Calculated properties

Within PBE, GdSn₃N₅ (space group No. 63) is found to have a ρ of 8.16 g/cc, an energy relative to competing phases of 264 meV atom⁻¹ and an atomisation energy per atom of 4.48 eV/atom.
Within PBE, SrLa2Ti2O7 (space group I4/mmm) is found to have a ρ of 5.95 g/cc, an energy relative to competing phases of 29 meV atom⁻¹, an atomisation energy per atom of 6.68 eV/atom and a density of states at the Fermi energy of 0.39 per eV per atom.
Cs₂HgPdF₆ (space group No. 139) (spin polarisation off) was studied in r2SCAN, where its ρ equals 5.89 g/cc and its atomisation energy per atom equals 3.28 eV/atom.
Within HSE06, Li₂CuP (space group No. 194) is found to have a ρ of 3.33 g/cc and an energy relative to competing phases of -87 meV atom⁻¹.
Within PBE, rock-salt CrN (space group Fm-3m) (no spin) is found to have a ρ of 6.61 g/cc, an atomisation energy per atom of 4.91 eV/atom and a density of states at the Fermi energy of 1.80 per eV per atom. When CrN (NaCl type, Fm-3m) is measured, the density is 6.1 g/cm³ (X-ray density, X-ray powder diffraction). When CrN (rock-salt, Fm-3m) is measured, the cohesive energy is 5.15 eV per atom.
Within r2SCAN, CrB-type yttrium monosilicide (space group No. 63) is found to have a ρ of 4.47 g/cc, an energy relative to competing phases of -85 meV atom⁻¹, an atomisation energy per atom of 5.29 eV/atom and a density of states at the Fermi energy of 0.48 per eV per atom. When it is measured, the density is 4.515 g/cm³ (X-ray).
NdHg₃ (space group No. 221) was studied in PBE, where its ρ equals 11.87 g/cc, its energy relative to competing phases equals 48 meV atom⁻¹ and its density of states at the Fermi energy equals 1.08 per eV per atom.
Within r2SCAN, CoV₂O₆ (cobalt metavanadate) (space group No. 14) is found to have a ρ of 4.79 g/cc, an energy relative to competing phases of 24 meV atom⁻¹ and an atomisation energy per atom of 5.67 eV/atom.
Within r2SCAN+U, K2CrO4 (space group Fd-3m) is found to have a ρ of 2.85 g/cc and an energy relative to competing phases of 110 meV atom⁻¹. Experimentally, K2CrO4 (orthorhombic, Pnma) has a density of 2.732 g/cm³ (291 K).
PbMoSe₃ (space group No. 28) was studied in r2SCAN+rVV10, where its ρ equals 7.43 g/cc, its energy relative to competing phases equals 44 meV atom⁻¹ and its atomisation energy per atom equals 4.12 eV/atom.
Na₄AuSb₂ (space group No. 166) was studied in r2SCAN+rVV10, where its ρ equals 4.14 g/cc, its energy relative to competing phases equals 90 meV atom⁻¹, its atomisation energy per atom equals 2.41 eV/atom and its density of states at the Fermi energy equals 0.41 per eV per atom.
Within r2SCAN+D4, GaI₃ (gallium triiodide) (space group No. 121) is found to have a ρ of 4.22 g/cc and an energy relative to competing phases of 20 meV atom⁻¹. In the lab, GaI3 (monoclinic, P21/c) shows a density of 4.5 g/cm³ (298 K).